Crystal & Symmetry & Theory & Remark & Result \\
\hline
Ta$_{2}$Ti$_{4}$C$_{3}$S$_{3}$ & C2/c, No. 15 & DFT (r2SCAN) & - & EFG tensor eigenvalue V$_{zz}$ for Ta 6.64 ×10²¹ V/m²; EFG asymmetry (Ta) 0.09; absolute value of the nuclear quadrupole coupling constant of tantalum 509 MHz; highest-frequency Ta NQR line 109 MHz \\
Sn$_{6}$FeSc$_{2}$ & Cmmm, No. 65 & DFT (r2SCAN) & - & formation energy -0.25 eV atom⁻¹ \\
IrPdSe$_{6}$ & P-1, No. 2 & hybrid DFT (HSE06) & - & calculated smallest direct gap 1.02 eV; calculated band gap including spin-orbit coupling 0.79 eV \\
Ga$_{6}$Zn$_{12}$Mg & R-3, No. 148 & DFT (r2SCAN) & elastically unstable & elastic stiffness constant C$_{11}$ 80.0 GPa; elastic stiffness constant C$_{12}$ 68.0 GPa; elastic stiffness constant C$_{13}$ 75.2 GPa; elastic stiffness constant C$_{33}$ 81.5 GPa; elastic stiffness constant C$_{44}$ 27.6 GPa; elastic stiffness constant C$_{14}$ -6.3 GPa \\
BiMgCaI & R-3m, No. 166 & hybrid DFT (HSE06) & - & calculated smallest direct gap 2.13 eV; calculated band gap including spin-orbit coupling 1.27 eV; calculated E$_{g}$^dir (with SOC) 1.53 eV \\
CdAgLa & P-6m2, No. 187 & DFT (r2SCAN) & - & average Bader charge of La 1.33 e; average Bader charge of Ag -0.79 e; average Bader charge of Cd -0.54 e \\
ScLiRbBr$_{5}$ & C2/c, No. 15 & r2SCAN+rVV10 & - & average QTAIM atomic volume of Rb 29.1 Å3; average QTAIM atomic volume of Li 3.9 Å3; average QTAIM atomic volume of Sc 10.4 Å3; average QTAIM atomic volume of Br 41.2 Å3 \\
CaBi$_{6}$O$_{20}$P$_{4}$ & P-1, No. 2 & DFT (r2SCAN) & - & electron effective mass m$_{e}$* at 11° from the (001) normal 0.74 m_0; m$_{e}$* (10° from [110]) 2.9 m_0; m$_{e}$* (12° from [1−10]) 13 m_0 \\
Al$_{2}$InPdSc$_{4}$ & R-3m, No. 166 & DFT (r2SCAN) & metallic, and in good metals electrons carry most of the heat & B/G ratio 2.53; longitudinal elastic wave velocity (v$_{l}$) 5.29 km/s; transverse elastic wave velocity v$_{t}$ 2.69 km/s; average elastic wave velocity v$_{m}$ 3.02 km/s; Debye temperature T$_{D}$ 332 K; glass limit of κ$_{lat}$ 0.81 W/m-K \\
Ga$_{2}$CoHf & I4mm, No. 107 & DFT (r2SCAN) & - & imaginary dielectric function ε$_{2}$ (interband only) at 3 eV 20; imaginary dielectric function ε$_{2}$ (interband only) at 5 eV 12 \\
KMgCl3 & P4/mbm & DFT (r2SCAN) & - & energy spacing of the two uppermost valence bands 0.00 eV \\
PaCe$_{2}$Na$_{3}$S$_{6}$ & C2/m, No. 12 & DFT (r2SCAN) & - & first-neighbor distance r(Pa–S) 2.78 Å; first-neighbor distance r(Ce–S) 2.88 Å; first-neighbor distance r(Na–S) 2.92 Å \\